First-principles data

BeMg3TeS3 [Cm, no. 8] / WC (remark: doubtful: it includes the strain energy of another functional's geometry) / energy of mixing from BeMg3Te4 and BeMg3S4 in the Cm structure 71.87 meV/atom
BeMg3Te2S2 [Cm, no. 8] / WC (remark: doubtful: it includes the strain energy of another functional's geometry) / energy of mixing from BeMg3Te4 and BeMg3S4 in the Cm structure 60.09 meV/atom